Computed values

DFT-PBEsol run on SeS (P4/mmm) finished: N(E) within ~0.4 eV of EF = 0.498 states/eV per atom
revPBE run on CrMoN2 (P6_3/mmc, no. 194), Ti(Mo) center, 12.5% Ti substitution finished: N(E) within ~0.4 eV of EF = 0.575 states/eV per atom
DFT-r2SCAN run on Nb2CP (P63/mmc), Mo substituting for Nb, 1 in 16 finished: N(E) within ~0.4 eV of EF = 0.349 states/eV per atom
DFT (LDA) run on Pd2PtNi12 (C2/m, no. 12) finished: N(E) within ~0.4 eV of EF = 1.637 states/eV per atom, spin polarization P close to the Fermi level = -59.45 %, maximum site-projected spin moment = 0.705 Bohr magnetons